Calculated properties

HSE06 run on monoclinic Ta-V-Mo compound TaV8Mo (C2/m) finished: near-Fermi-level density of states (DOS, window half-width ≈ 0.4 eV) = 0.975 states/eV per atom, energy of mixing ΔE_mix (reference states: V9Mo and Ta9Mo, both in space group C2/m) = 16.15 meV atom⁻¹
BLYP+U+SOC run on hexagonal LiO (P63/mmc), point defect Ge(Li) (site 2 of 2), 1 in 16 finished: net magnetic moment of the simulation cell (spin only) = 3 Bohr magnetons, maximum site-projected spin moment = 0.283 Bohr magnetons, largest absolute orbital contribution to an atom's magnetic moment = 0.011 Bohr magnetons
SevenNet-0 (machine-learned potential) run on SrAl2S4 (Cccm), neutral Sr-on-Al antisite, 28-atom cell, from the pure elements finished: formation energy = 0.74 eV
HSE06 run on rhombohedral magnesium manganese tin oxide MgMn2SnO6 (R3) finished: theoretical max. energy gap near EF = 2.127 eV, theoretical energy gap between occupied and unoccupied states = 2.127 eV, maximum site-projected spin moment = 4.313 Bohr magnetons
r2SCAN run on orthorhombic Mn-Al compound MnAl6 (Cmcm), point defect Li(Al) (site 1 of 3), 1 in 24 finished: substitutional energy = 0.67 eV
PBEsol run on trigonal InAl5N5As (P3m1), point defect Si(N) (site 1 of 5), 1 in 15 finished: near-Fermi-level density of states (DOS, window half-width ≈ 0.4 eV) = 0.089 states/eV per atom
BLYP run on cubic Mg-Y-Ag-Cu compound MgYAgCu (F-43m), neutral point defect v(Ag), 32-atom cell, from the pure elements (remark: doubtful: it includes the strain energy of another functional's geometry) finished: formation energy = 0.47 eV
vdW-DF-cx run on Cu3Au-type TiIr3 finished: near-Fermi-level density of states (DOS, window half-width ≈ 0.4 eV) = 0.723 states/eV per atom